{"compound": "gas-phase dissociation Si(OH)2(OEt) → Si(OH)(OEt) + OH", "method": "ωB97M-V//ωB97X-D3(BJ)", "remark": "not checked against measurements", "bond dissociation energy (BDE) at 0 K [eV]": 3.21}
{"compound": "reaction ReH2(g) → ReH(g) + H(g)", "method": "CCSD(T)//ωB97X-D3(BJ)", "remark": "not checked against measurements; a ground state's spin is unsure", "bond dissociation energy (BDE) at 0 K [eV]": 2.60}
{"compound": "the gas-phase dissociation ZrCp(NH2) → Zr(NH2) + Cp", "method": "ωB97M-V//ωB97X-D3(BJ)", "remark": "not checked against measurements; a ground state's spin is unsure", "bond dissociation energy (BDE) at 0 K [eV]": 4.45}
{"compound": "reaction InCl(NH2)2(g) → In(NH2)2(g) + Cl(g)", "method": "r2SCAN-D4//ωB97X-D3(BJ)", "remark": "not checked against measurements", "bond dissociation energy (BDE) at 0 K [eV]": 3.95}
{"compound": "gas-phase dissociation Mo(OEt) → Mo + OEt", "method": "ωB97M-V//ωB97X-D3(BJ)", "remark": "not checked against measurements; a structure keeps a stray imaginary mode", "bond dissociation energy (BDE) at 0 K [eV]": 2.99}
{"compound": "gas-phase dissociation MgCp(NCO) → Mg(NCO) + Cp", "method": "ωB97M-V//ωB97X-D3(BJ)", "remark": "not checked against measurements", "bond dissociation energy (BDE) at 0 K [eV]": 3.66}
{"compound": "gas-phase dissociation SnEt4 → SnEt3 + C2H5", "method": "r2SCAN-D4//ωB97X-D3(BJ)", "remark": "not checked against measurements", "bond dissociation energy (BDE) at 0 K [eV]": 2.43}
{"compound": "the gas-phase dissociation TeCl(OiPr) → TeCl + OiPr", "method": "B2GP-PLYP-D3(BJ)//ωB97X-D3(BJ)", "remark": "not checked against measurements", "bond dissociation energy (BDE) at 0 K [eV]": 2.35}
{"compound": "unimolecular gas-phase decomposition of Mn(OH)(CO)3 to Mn(CO)3 + OH", "method": "r2SCAN-D4//ωB97X-D3(BJ)", "remark": "not checked against measurements; the double hybrid and the other functionals disagree", "bond dissociation energy (BDE) at 0 K [eV]": 4.41}
{"compound": "reaction TaCl2Br3(g) → TaClBr3(g) + Cl(g)", "method": "ωB97M-V//ωB97X-D3(BJ)", "remark": "not checked against measurements", "bond dissociation energy (BDE) at 0 K [eV]": 3.42}
{"compound": "reaction RuCl2(CO)3(g) → RuCl(CO)3(g) + Cl(g)", "method": "ωB97M-V//ωB97X-D3(BJ)", "remark": "not checked against measurements", "bond dissociation energy (BDE) at 0 K [eV]": 2.88}
{"compound": "reaction NiCl2(PH3)(g) → NiCl(PH3)(g) + Cl(g)", "method": "r2SCAN-D4//ωB97X-D3(BJ)", "remark": "not checked against measurements; the double hybrid and the other functionals disagree", "bond dissociation energy (BDE) at 0 K [eV]": 3.15}
{"compound": "gas-phase dissociation InCl2(StBu) → InCl(StBu) + Cl", "method": "ωB97M-V//ωB97X-D3(BJ)", "remark": "not checked against measurements", "bond dissociation energy (BDE) at 0 K [eV]": 3.85}
{"compound": "La + Br dissociation channel of the isolated LaBr molecule", "method": "PBE0-D3(BJ)//ωB97X-D3(BJ)", "remark": "not checked against measurements; includes a large, rough spin-orbit shift; a ground state's spin is unsure; an atom's spin-orbit lowering may be too small", "bond dissociation energy (BDE) at 0 K [eV]": 4.46}
{"compound": "the gas-phase dissociation BMe2(OEt) → BMe(OEt) + CH3", "method": "CCSD(T)//ωB97X-D3(BJ)", "remark": "not checked against measurements", "bond dissociation energy (BDE) at 0 K [eV]": 4.35}
{"compound": "the gas-phase dissociation IF4 → IF3 + F", "method": "ωB97M-V//ωB97X-D3(BJ)", "remark": "not checked against measurements", "bond dissociation energy (BDE) at 0 K [eV]": 1.82}
{"compound": "the gas-phase dissociation RuHCl3 → RuHCl2 + Cl", "method": "CCSD(T)//ωB97X-D3(BJ)", "remark": "not checked against measurements; some of this molecule's thresholds have a large triples correction; a ground state's spin is unsure", "bond dissociation energy (BDE) at 0 K [eV]": 2.43}
{"compound": "reaction MnCl2(g) → MnCl(g) + Cl(g)", "method": "ωB97M-V//ωB97X-D3(BJ)", "remark": "not checked against measurements", "bond dissociation energy (BDE) at 0 K [eV]": 4.61}
{"compound": "reaction P(O)H(g) → PH(g) + O(g)", "method": "PBE0-D3(BJ)//ωB97X-D3(BJ)", "remark": "not checked against measurements", "bond dissociation energy (BDE) at 0 K [eV]": 5.57}
{"compound": "gas-phase dissociation SiHMe2 → SiMe2 + H", "method": "PBE0-D3(BJ)//ωB97X-D3(BJ)", "remark": "not checked against measurements", "bond dissociation energy (BDE) at 0 K [eV]": 2.89}
{"compound": "gas-phase dissociation In(OEt)3 → In(OEt)2 + OEt", "method": "ωB97M-V//ωB97X-D3(BJ)", "remark": "not checked against measurements; a structure keeps a stray imaginary mode", "bond dissociation energy (BDE) at 0 K [eV]": 2.91}
{"compound": "the gas-phase dissociation AgCl(C2H4) → Ag(C2H4) + Cl", "method": "CCSD(T)//ωB97X-D3(BJ)", "remark": "not checked against measurements", "bond dissociation energy (BDE) at 0 K [eV]": 4.21}
{"compound": "unimolecular gas-phase decomposition of B(SiH3)2 to B(SiH3) + SiH3", "method": "CCSD(T)//ωB97X-D3(BJ)", "remark": "not checked against measurements; a structure keeps a stray imaginary mode", "bond dissociation energy (BDE) at 0 K [eV]": 3.16}
{"compound": "reaction WOS(g) → WS(g) + O(g)", "method": "B2GP-PLYP-D3(BJ)//ωB97X-D3(BJ)", "remark": "not checked against measurements; a ground state's spin is unsure; spin-contaminated", "bond dissociation energy (BDE) at 0 K [eV]": 7.22}